optB88-vdW//rev-vdW-DF2 gives the elementary step CH3N(CH)CH3* + O* → CH3N(C)CH3* + OH* on Ru(0001) (remark: the same calculation in rev-vdW-DF2 missed its lab check) an activation barrier with respect to the separately adsorbed reactants of 1.34 eV.

optB88-vdW//rev-vdW-DF2 gives the elementary step CH3* + O* → CH2* + OH* on Mo(321) (remark: the same calculation in rev-vdW-DF2 missed its lab check) an activation barrier with respect to the separately adsorbed reactants of 1.46 eV.